Simulation summary

Formula; System; Theory; Remark; Result
regular Si-Si bond with added H and F near the interface of SiO2 on Si(001) (model 3); z = 1.6 Å into Si, with z = 0 at interface 1; DFT (r2SCAN); "one site in one model; the defect moves or rebonds away from this site; its depth differs with its charge; not checked against measurements"; E_b (>0 bound, free-atom H and F reference), q = +1 conserved 7.71 eV
O vacancy with extra H and F, near the a-SiO2/a-InGaZnO4 interface; d_int = 1.2 Å (in a-InGaZnO4, from interface #2); DFT (r2SCAN); "one site in one model; includes a wider rearrangement of the stack; a lower structure may be missing; not checked against measurements"; "E_b (>0 bound, free-atom H and F reference), q = +2 conserved 8.56 eV; E_b (>0 bound, free-atom H and F reference) with E_F at the valence band edge of a-InGaZnO4 8.56 eV; E_b(H + F), free-atom reference, positive if bound, E_F = E_VBM + E_g/2 of amorphous InGaZnO4 8.56 eV"